Crystal, Theory, Remark, "Adsorption energy difference between the foot of the step and the terrace (step minus terrace, negative if the step is favored) [eV]"
isolated Cu adatom at an Sn-alloyed A-type step edge on Cu(111) (Sn in alternate edge sites), r²SCAN+rVV10, "the adatom is metastable, as it's lower once it enters or rearranges the surface; the added element's arrangement is assumed", -0.663
"a single Ir adatom at a B step (with a triangular microfacet), with Zn in every second site of its edge, of Ir(111)", GGA-PBEsol, "the adatom is metastable, as it's lower once it enters or rearranges the surface; the added element's arrangement is assumed", -1.046